Simulation summary

## film of TaC(100) [Fm-3m] on BeO₂H₂(001) [P2₁2₁2₁]
r2SCAN+rVV10 results
shortest interfacial contact distance: 2.28 Å
potential step due to the interface dipole: 0.97 eV

## Cmcm YSi(010) on R-3 ZnGeO3(0001)
r2SCAN+rVV10 results
shortest interfacial contact distance: 2.37 Å
potential step due to the interface dipole: -0.52 eV

## film of TiSi₂(010) [Fddd] on ZrO₂(001) [P4₂/nmc]
r2SCAN+rVV10 results
shortest interfacial contact distance: 1.72 Å
potential step due to the interface dipole: 0.48 eV

## film of Fe₄N(100) [Pm-3m] on CuBSe₂(101) [I-42d]
r2SCAN+rVV10 results
shortest interfacial contact distance: 2.42 Å
potential step due to the interface dipole: -0.22 eV

## film of TiW(100) [Fd-3m] [bcc (100)] on HgCdTe₂(001) [P-4m2] [zincblende (100)]
r2SCAN+rVV10 results
shortest interfacial contact distance: 2.85 Å
potential step due to the interface dipole: -0.30 eV

## film of WN(10-10) [P-6m2] on GaN(100) [F-43m]
r2SCAN+rVV10 results
shortest interfacial contact distance: 1.77 Å
potential step due to the interface dipole: -2.47 eV

## film of Sr₂Nb₅O₉(001) [P4/mmm] on ZnSnP₂(100) [I-42d]
r2SCAN+rVV10 results
shortest interfacial contact distance: 2.96 Å
potential step due to the interface dipole: -2.39 eV

## P6/mmm TaB2(10-12) on P63/mmc GaSe(0001)
r2SCAN+rVV10 results
shortest interfacial contact distance: 2.58 Å
potential step due to the interface dipole: -0.48 eV